CoGa3 in P4_2/mnm, temperature: 300
functional: scattering in proportion to the density of states in r2SCAN with spin-orbit coupling
S (undoped, T = 300 K, τ⁻¹ ∝ DOS): -19 uV/K

Na2ZnSn3 in Cm, temperature: 300, bands: hse06
functional: Boltzmann transport with scattering in proportion to the density of states (r2SCAN's bands fitted to HSE06's, with spin-orbit coupling)
S (undoped, T = 300 K, τ⁻¹ ∝ DOS): 1 uV/K